We ran HSE06 on r²SCAN geometries on F-43m GaP with [Se_P] = 1.5×10²¹ cm⁻³ (6.25% of P sites) (non-SOC calculation, ordered array of neutral impurities, host at its undoped r2SCAN lattice constants) (remark: not checked against measurements) and found that its change in energy on doping of the lowest level arising from the conduction band edge splitting is -0.183 eV, its CB-edge spectral weight in the lowest split level is 76 %, its change in energy on doping of the second-lowest level arising from the conduction band edge splitting is 0.226 eV and its spectral weight of the second-lowest level of the split conduction band edge is 23 %.
We ran TASK on r²SCAN geometries on cubic SrTiO3 (Pm-3m) doped with Mo on 12.5% of the Ti sites (2.1×10²¹ cm⁻³) (non-SOC calculation, ordered array of neutral impurities, host at its undoped r2SCAN lattice constants) (remark: not checked against measurements; its carriers are neither clearly free nor bound; the conduction band edge is ill-defined) and found that its shift of the lowest majority-spin component of the split CBM relative to the undoped CBM is -0.878 eV, its spectral weight of the lowest majority-spin level of the split conduction band minimum is 48 %, its doping-induced shift of the second-lowest majority-spin CBM sublevel is 0.081 eV and its SW of the second-lowest conduction-band-edge sublevel, majority spin is 44 %.